Simulation summary

* Zr(CH3)CpCl2 adsorbed on Al-terminated D023-ZrAl3(110): rev-vdW-DF2 shortest interfacial Zr–Al bond, adsorbate Zr to surface Al 2.94 Å, shortest Zr_ads–Zr_surf distance 3.28 Å, shortest interfacial C–Al bond, adsorbate C to surface Al 2.08 Å, shortest interfacial Cl–Al bond, adsorbate Cl to surface Al 2.32 Å, max. Zr-C bond length (adsorbate) 2.74 Å, largest C-C bond length inside the adsorbate 1.43 Å